Calculated properties

crystal, space group, functional, volume [Å³ per atom]
Hf1 V1, R-3m, DFT (r2SCAN), 17.9
Cu2 Eu3 Se4, P-1, DFT (r2SCAN), 25.2
Cu1 Ni2 O5 Pt1, P2/m, r2SCAN+U, 10.7
Mg1 O16 Ti4 V7, R-3m, r2SCAN+U, 11.0